Calculated properties

V3SiC (space group Cmcm, #63) | r2SCAN | formation energy -0.63 eV per atom
Nb6SnAs (space group Pm-3) | r2SCAN+rVV10 | formation energy -0.34 eV per atom
MgPdCu2AuBi (space group Cm, #8) | PBEsol | formation energy -0.20 eV per atom
Mg3Zn3Mn2Mo7ON14 (space group P3m1, #156) | r2SCAN | formation energy -0.82 eV per atom
alumina (Al2O3) (space group R3m, #160) | HSE06 | formation energy -3.05 eV per atom; vs measured: Al2O3 (corundum, R-3c): formation enthalpy -1675.7 kJ/mol (single crystal, 298.15 K, combustion calorimetry)
Ba2OI2 (space group Ibam, #72) | r2SCAN+rVV10 | formation energy -2.51 eV per atom
InTaCl3 (space group R-3, #148) | r2SCAN | formation energy -1.24 eV per atom
Pd5TlGe (space group P4/mmm, #123) | r2SCAN | formation energy -0.37 eV per atom
Hf2Te3 (space group R3m, #160) | r2SCAN+rVV10 | formation energy -0.83 eV per atom
Ag4Cl (space group Cmcm, #63) | rev-vdW-DF2 | formation energy -0.16 eV per atom
KMg2BiSe (space group P2_1/m, #11) | r2SCAN+rVV10 | formation energy -0.94 eV per atom
scandium digermanide (ScGe2) (space group Cmcm, #63) | r2SCAN | formation energy -0.57 eV per atom
TmTa5B12 (space group R-3m, #166) | r2SCAN | formation energy -0.74 eV per atom
HfTa6Mo5 (space group P4/mmm) | PBEsol | formation energy -0.13 eV per atom
Y4ON3 (space group R-3m, #166) | r2SCAN | formation energy -2.30 eV per atom
ZnBeTe2 (space group P-4m2) | r2SCAN+rVV10 | formation energy -0.48 eV per atom
Mg2AlB6 (space group P6/mmm) | r2SCAN | formation energy -0.18 eV per atom
CaIn3F8 (space group Pm-3m) | r2SCAN+rVV10 | formation energy -2.75 eV per atom
DyCoGa5 (space group P4/mmm, #123) | r2SCAN | formation energy -0.46 eV per atom
BeScAlTiO6 (space group P212121) | r2SCAN | formation energy -3.39 eV per atom
OsSi2S2 (space group P21/c) | r2SCAN | formation energy -0.33 eV per atom
LiZrTe2 (space group P-3m1, #164) | r2SCAN+D4 | formation energy -1.12 eV per atom
SrLaC4 (space group P4/mmm) | r2SCAN | formation energy -0.20 eV per atom
TlMnO2 (space group P-1, #2) | r2SCAN | formation energy -1.54 eV per atom